Calculated properties

When Au2Mo [Fd-3m, no. 227] is calculated with HSE, the theoretical band gap is 0.00 eV.